First-principles data

Within r²SCAN, the (1 1 2) facet of InCsO<sub>2</sub> (space group I-42d) is found to have a surface energy of 0.83 J/m².
Within r²SCAN, HfSiS<sub>4</sub> (space group C2/m) is found to have a static permittivity that screens a point charge of 9.4.
Na<sub>6</sub>SeS<sub>5</sub> (space group P31m) was studied in r²SCAN, where its electronic permittivity by r2SCAN equals 3.69.
Within r2SCAN+rVV10, a neutral V vacancy in Mg3VS4 (space group R-3m) is found to have a change of the net moment by a vacancy of 2.06 μB.
Within r²SCAN, silicon nitride (Si<sub>3</sub>N<sub>4</sub>) (space group P6<sub>3</sub>/m) is found to have a mean surface energy of the equilibrium shape of 2.15 J/m², a share of the equilibrium shape on its main form of face of 35 %, a flatness of the equilibrium shape of 1, an elongation of the equilibrium shape of 1.6, a sphericity of the equilibrium shape of 0.91 and a formation energy of a 5 nm particle of -1.022 eV per atom. As measured, Si3N4 (phase not stated) has a mean surface energy of 1.8 J/m² (powder, clean, not oxidised).
Within r2SCAN+rVV10, Ge<sub>2</sub>Se<sub>3</sub> (space group Cmc2<sub>1</sub>) is found to have a formation energy of -0.19 eV per atom.
The (11-20) facet of Cu<sub>2</sub>Ni<sub>3</sub>Sc (space group R3m) (NM calculation) was studied in r²SCAN, where its work function equals 4.13 eV.
Zn<sub>2</sub>Ca<sub>2</sub>As<sub>2</sub>Te (space group R-3m) was studied in HSE06+D3, where its formation energy equals -1.10 eV per atom.
Within r²SCAN, Ti2Ta3Nb2S2 (space group I4/mmm) is found to have a shear modulus of 52 GPa and a Young's modulus of 128 GPa.
Within LDA, Ag<sub>2</sub>Ba (space group P6/mmm) is found to have a formation energy of -0.24 eV per atom.
Within r²SCAN, Zr<sub>3</sub>MgC<sub>2</sub>N<sub>2</sub> (space group P4/mmm) is found to have a formation energy of -1.22 eV per atom.
Within r²SCAN, indium(III) arsenide (InAs) (space group Pbam) is found to have a shear modulus of 25 GPa and a Young's modulus of 65 GPa. When InAs (F-43m) is measured, the shear modulus is 28 GPa and the Young's modulus is 74 GPa.
Within r²SCAN, TiNiZn2 (space group F-43m) is found to have a formation energy of -0.31 eV per atom.
Within r²SCAN, Ag<sub>3</sub>Zr (space group I4/mmm) is found to have a net magnetic moment of 0.00 μB per atom.
La4Ni3Ir (space group P-3m1) was studied in r²SCAN, where its bulk modulus equals 35 GPa.
Within r2SCAN+rVV10, BaGa (space group Cmcm) is found to have a volume of 34.1 Å³ per atom.